Computed values

Within MACE-MPA-0 (machine-learned potential), TiGe3As4O2 in P1 (remark: doubtful: the cell and its end members may not have kept one structure) is found to have an energy relative to the composition-weighted average of Ge2As2O and Ti2As2O in their Cmc21 forms of 39.25 meV atom⁻¹.

Within DFT (PBEsol), Cu2InAlO4 in P-3m1 is found to have a VRH shear modulus G of 49.17 GPa, a Young's modulus (Voigt–Reuss–Hill average) of 133.1 GPa, a stiffness matrix element C11 of 199.6 GPa, a stiffness matrix element C12 of 85.96 GPa and a stiffness matrix element C13 of 112.0 GPa.

Within PET-OMat-S (machine-learned potential), In substituting for Cd in CdS in I4/mmm (under +3% of biaxial strain in the (001) plane, 1 in 16) is found to have a substitution energy of -0.09 eV.

A free-standing 2D crystal of AlVSe2Te2 in Pm (thickness of 2 layers) was studied in DFT-LDA, where its DOS within ~0.2 eV of EF equals 0.530 states/eV per atom and its maximum local spin moment equals 0.634 μ_B.

Within AM05, a neutral Nb vacancy (V_{Nb}) (site 1 of 2) in K3TaNb2O9 in P4mm (vs. pure elements, 30 atoms/cell) (remark: doubtful: it includes the strain energy of another functional's geometry) is found to have an energy of formation of 16.78 eV.

Within PET-OMat-S (machine-learned potential), a Ru2PtNi2Al5(110) slab in P4/mmm (8.5 Å thick film) is found to have a γ_surf of 1.62 J/m^2.

Within DFT (PBEsol), a neutral Sn-on-Se antisite in Sn2GeSeTe2 in P3m1 (24-atom cell, from the pure elements) (remark: doubtful) is found to have an energy of formation of 1.42 eV.

Within WC, Co4Ti3Al in Im-3m is found to have a DOS within ~0.4 eV of EF of 0.861 states/eV per atom, a spin polarization P close to the Fermi level of 23.00 % and a maximum local spin moment of 0.562 μ_B.

Within PET-MAD-S 1.6+D3(BJ) (machine-learned potential), Au2BrCl in I-4m2 is found to have a VRH shear modulus G of 2.51 GPa, a Young's modulus (Voigt–Reuss–Hill average) of 7.23 GPa, a highest Gamma-point phonon wavenumber of the calculated cell of 310.1 cm-1, an energy relative to the composition-weighted average of AuCl and AuBr in their I41/amd forms of -2.700 meV atom⁻¹ and an isotropic Poisson ratio (VRH) of 0.439.

a CoAgAl2(110) slab in P4mm (4.5 Å thick film) was studied in DFT (PBEsol), where its DOS within ~0.2 eV of EF equals 0.821 states/eV per atom and its maximum local spin moment equals 0.000 μ_B.

Within PET-OMat-S (machine-learned potential), BaAg2TiS4 in I222 is found to have a VRH shear modulus G of 14.26 GPa, a Young's modulus (Voigt–Reuss–Hill average) of 37.74 GPa, an isotropic Poisson ratio (VRH) of 0.323, a polycrystalline P-wave velocity of 3.501 km s⁻¹, a polycrystalline transverse sound velocity of 1.791 km s⁻¹ and an elastic Debye temperature θD of 205.1 K.

Within r2SCAN meta-GGA, MoAlGe in P3212 is found to have a lattice parameter a of 4.819 Å, a lattice constant c of 6.675 Å, a ρ_calc of 7.256 g/cm^3, an average nearest-neighbor distance of 2.618 Å and an average distance between Ge and its 10 nearest neighbours of 2.718 Å.